Computed values

compound & symmetry & system & theory & remark & result \\
\hline
Cu (fcc) sigma-3 (111)[11̄0] symmetric tilt grain boundary containing Sb & - & one solute atom per 0.66 nm² & PBEsol & the same calculation in r2SCAN missed its lab check & segregation energy from a substitutional site in bulk Cu (negative if bound) (most stable site) 0.00 eV \\
O vacancy near the o-HfO₂(100)/a-SiO₂ interface & - & 1.8 Å into the orthorhombic HfO2 from interface 1, total charge 0, reaction: the O vacancy + H2 → 2 H on its cations & r2SCAN+rVV10 & one path at one site in one model; an end point may not be fully relaxed; the path dips below its end; not checked against measurements & reaction energy (final less initial state) -1.20 eV \\
aqueous-phase Si-C oxidation of Si(OH)₂F-CH₂SiH₃ (cluster model of either SiC or SiCO) by H₂O₂ & - & 3 further explicit waters, etchant at 1 mol/L, multistep oxidation & r2SCAN-D4/SMD//B3LYP-D4 & this method missed its lab check; the change with temperature is unreliable & log10 of the Eyring rate per bond in s⁻¹ (80 °C, 1 mol/L of etchant) -2.2 \\
diamond cubic Si & Fd3̄m & V_Si-Ga_Si, in its lowest form at each charge & r2SCAN & - & transition level above valence band (+1/0) 0.12 eV; pressure coefficient of the transition level's height above the valence band (+1/0) -21 meV/GPa; pressure coefficient of the transition level's depth below the conduction band (+1/0) 3 meV/GPa \\
amorphous InGaZnO_x (In/Ga/Zn molar ratio 4/2/3) & - & metal with a share of the trapped electrons at an O vacancy (charge 0) & HSE06 ΔSCF on r2SCAN geometries & not checked against measurements; a learned potential made the glass; some sites may ionize in a larger cell & core-level Ga 2p binding-energy shift (relative to its element's mean in the defect-free film, mean over 11 sites where that is Ga) -0.39 eV; core-level Ga 2p binding-energy shift (relative to its element's mean in the defect-free film, lowest of 11 sites where that is Ga) -0.83 eV; core-level Ga 2p binding-energy shift (relative to its element's mean in the defect-free film, highest of 11 sites where that is Ga) -0.03 eV; scatter (1σ) of the core-level Ga 2p binding-energy shift (over 11 sites where that is Ga) 0.25 eV \\
clean (110) face of GeO₂ in the tetragonal rutile structure & - & etch step *GeBr2 + HBr(g) → *GeBr2-Br + H (on 1 O) (HBr splitting its H-Br bond; once the site has reacted with 2 HBr), 1.07 nm² cell & HSE06-D3(BJ)//r2SCAN+rVV10 & not checked against measurements; an adsorbed atom ends beneath the surface; other bonds change too; sensitive to the slab's thickness & energy of the same dissociation (from the separated reactants to its lowest product found, which may be bonded otherwise than in the equation) -1.40 eV \\
aqueous conversion of [Hf(C6H4O2)2(OH)(H2O)2]⁻ (pentagonal bipyramidal, singlet, ligand bound by 4 phenolic O) to [Hf(C6H4O2)(C6H5O2)(OH)2(H2O)]⁻ (octahedral, singlet, ligand bound by 3 phenolic O, protonated at phenolic O) & - & balanced by liquid water; ligand, in any protonation state: catecholate & r2SCAN-D4/SMD//B3LYP-D4 with no outer waters & not checked against measurements & standard Gibbs energy change at 25 °C 10.8 kJ/mol \\
clean W(110) surface & - & surface W atom (bonded to H and 10 W; level with the adsorbate-free surface's top heavy atom; one of 2 alike) beside intact adsorbed Sn(NMe2)4, coverage 0.88 per nm² & r2SCAN ΔSCF on r2SCAN+rVV10 geometries & its lab check passed, but had no case like this; at best metastable, as a reacted form is lower & core-level W 4f7/2 binding energy (from the Fermi level, calibrated to one measured line) 31.15 eV; core-level W 4f7/2 binding-energy shift (relative to the substrate's own line) -0.24 eV; initial-state part of the W 4f7/2 shift (relative to the substrate's own line) -0.07 eV; final-state (screening) part of the W 4f7/2 shift (relative to the substrate's own line) -0.17 eV \\
aqueous cleavage of the Sn-O bond of Sn(OH)3-OGa(OH)2(H2O) (a cluster model of an oxide of In, Ga, Zn or Sn, such as IGZO or ITO) by H2O2 (keeping its O-O bond) & - & 3 further explicit waters, etchant at 1 mol/L, a path on which the metal first binds the new group & ωB97M-V/SMD//B3LYP-D4 & this method missed its lab check; the metal has fewer neighbors than in many solids, so may react far more easily than its film; the metal may hold too few waters; ωB97M-V's barriers on metals are below measured ones; forms with a further bridge, which can be much lower, were left out & gas-phase electronic part of the Gibbs energy barrier at 25 °C 38.8 kJ/mol; continuum solvation part of the Gibbs energy barrier at 25 °C 30.9 kJ/mol; zero-point part of the Gibbs energy barrier at 25 °C -15.3 kJ/mol; thermal enthalpy part of the Gibbs energy barrier at 25 °C -0.4 kJ/mol; entropic (-TΔS) part of the Gibbs energy barrier at 25 °C -0.5 kJ/mol \\
the aqueous cleavage of the B-O bond of BF2-OSi(OH)3 (a cluster model of borosilicate glass) by OH⁻ with N(CH3)4⁺ & - & 3 further explicit waters, etchant at 1 mol/L, its parts already together, associative path & LC-ωPBE-D3(BJ)/SMD//B3LYP-D4 & this method missed its lab check & Gibbs energy barrier at 25 °C (largest rise from the reactants or any minimum reached first) 96.9 kJ/mol; log10 of the Eyring rate per bond in s⁻¹ (25 °C, 1 mol/L of preassociated etchant) -4.2 \\
zinc-blende BN & - & Fe_B, net spin 4 μB at charge +1 and 5 μB at charge 0, in a metastable form at charge +1 & HISS & a lower electronic state was found; such values missed their lab check & emission width at 0 K (electron capture at charge +1) 0.58 eV \\
clean Ta(110) surface & - & O atom (bonded to 3 Ta of the surface) of adsorbed atomic O, coverage 0.81 per nm² & r2SCAN on r2SCAN+rVV10 geometries & - & Bader charge of O (ground state) -1.24 e; Bader charge of O (with the core hole, counting its charge) -0.81 e; adsorbate's gain of Bader electrons with the core hole (which overstates the charge transfer) 0.57 \\